Computed values

Ga4SeS3, sheet, +1.6% uniaxial strain in its plane, at right angles to a shortest lattice vector, other dimensions held by DFT-PBEsol (remark: doubtful) → conduction band minimum below the vacuum level 3.95 eV
BiSbTe3, atomically thin sheet by revPBE → conduction band minimum below the vacuum level 4.28 eV
GeSb2SeTe3, atomically thin sheet, biaxially strained in plane by +4% by optB88-vdW (remark: doubtful) → conduction band minimum below the vacuum level 4.78 eV
gallium(II) selenide, atomically thin sheet by DFT-PBE → conduction band minimum below the vacuum level 3.98 eV
BaSb2Te4, sheet by DFT-PBEsol → conduction band minimum below the vacuum level 4.56 eV
Sb2Se3, sheet by DFT-r2SCAN → conduction band minimum below the vacuum level 4.21 eV
ordered PbS0.5Se0.5, atomically thin sheet by DFT-PBE (remark: doubtful) → conduction band minimum below the vacuum level 3.17 eV
vanadium(III) oxide bromide, atomically thin sheet by DFT-HSE06 (remark: doubtful: this k-mesh is coarse for a metal) → conduction band minimum below the vacuum level 4.47 eV
PtSSe, sheet by DFT-PBEsol (remark: doubtful) → conduction band minimum below the vacuum level 4.12 eV
Hf2SnS3Se3, atomically thin sheet by DFT-PBE → conduction band minimum below the vacuum level 5.50 eV
GaTe, sheet, +6% uniaxial strain in its plane, at right angles to a shortest lattice vector by HSE06@PBE → conduction band minimum below the vacuum level 3.98 eV
SnSiS2Se2, sheet by DFT-PBEsol (remark: doubtful) → conduction band minimum below the vacuum level 5.84 eV
SnPt2S2Te3Se, atomically thin sheet, -2.4% uniaxial strain along the shortest lattice vector by PBE0@PBE (remark: doubtful) → conduction band minimum below the vacuum level 3.78 eV
GeAsSe, atomically thin sheet by DFT-PBEsol → conduction band minimum below the vacuum level 3.78 eV
InB2N3, atomically thin sheet by LAK → conduction band minimum below the vacuum level 1.77 eV
GeSnI4, sheet, -0.75% biaxial strain in its plane by HSE06+D3(BJ) → conduction band minimum below the vacuum level 3.71 eV
lithium bromide, atomically thin sheet by DFT-PBEsol → conduction band minimum below the vacuum level 1.98 eV
ordered H2Mg0.5Cd0.5O2, atomically thin sheet, biaxially strained in plane by +4% by HSE06@PBE → conduction band minimum below the vacuum level 1.50 eV
germanium monoselenide, atomically thin sheet by HSEsol → conduction band minimum below the vacuum level 3.29 eV
ordered W0.5Mo0.5STe, atomically thin sheet by DFT-r2SCAN (remark: doubtful) → conduction band minimum below the vacuum level 3.20 eV
Bi2PCl2I, atomically thin sheet by DFT-r2SCAN → conduction band minimum below the vacuum level 3.73 eV
ordered Hf0.5Zr0.5Se2, atomically thin sheet, uniaxial ΔL/L0 = +2.4% along the in-plane direction orthogonal to a shortest lattice vector by DFT-PBEsol → conduction band minimum below the vacuum level 5.14 eV
InGaS2, sheet by DFT-PBE (remark: doubtful) → conduction band minimum below the vacuum level 4.68 eV
molybdenum(IV) selenide, atomically thin sheet by HSE06@PBE → conduction band minimum below the vacuum level 3.54 eV
Ge2SbScSe5, atomically thin sheet by WC (remark: doubtful) → conduction band minimum below the vacuum level 4.29 eV
manganese dibromide, atomically thin sheet, biaxially strained in plane by +1.5% by DFT-PBE → conduction band minimum below the vacuum level 4.42 eV
LiCuBr2, atomically thin sheet by DFT-PBE → conduction band minimum below the vacuum level 3.16 eV
MoS3, sheet, +1.5% uniaxial strain along a shortest lattice vector by DFT-r2SCAN (remark: doubtful: the cells may differ in a second way, such as a distortion that only some of them made, so their differences needn't come from the stated change) → conduction band minimum below the vacuum level 5.50 eV
InTe, sheet, +2% biaxial strain in its plane by r2SCAN+rVV10 → conduction band minimum below the vacuum level 4.01 eV
ordered Cd0.5Mg0.5Cl2, atomically thin sheet by PBE+D3(BJ) → conduction band minimum below the vacuum level 3.71 eV
TiSnTeSSe2, atomically thin sheet by rSCAN → conduction band minimum below the vacuum level 5.61 eV
ScGeBiSe4, atomically thin sheet by DFT-PBEsol (remark: doubtful) → conduction band minimum below the vacuum level 5.27 eV